First-principles data

Crystal, Functional, Minimum atom–atom distance between film and substrate [angstrom], Dipole potential step across the interface [eV]
Pm-3n W(100) on Fm-3m SrTe(100), r2SCAN+rVV10, 2.88, 1.91
rhombohedral Bi2Te2S(0001) with a tetragonal Cr5B3(112) overlayer, r2SCAN+rVV10, 2.47, 0.636